Calculated properties

With DFT (r2SCAN), we obtain for an O atom (bonded to 1 In, 2 Ga and 1 Zn; 2.58 Å from the defect) at an O vacancy holding one H (charge -1; as H on metal; the missing O was bonded to 1 In, 1 Ga and 1 Zn; nearest metals In at 1.5 Å, Ga at 1.6 Å, Ga at 2.6 Å, Ga at 3.5 Å and Ga at 3.6 Å) in amorphous InGaZnO4 (remark: not checked against measurements; a learned potential made the glass; the structure isn't a minimum in HSE06; metals trap two of the electrons, and in HSE06 such forms are almost never as stable as charge +1; without the cell's charged background, about 0.2 eV higher per unit of positive charge; with the core hole its sign may differ) a ΔEB(O 1s, initial state) with respect to the pristine-film O average of -0.28 eV and an initial-state oxygen 1s core-electron binding energy minus that of the same atom without the defect of -0.21 eV.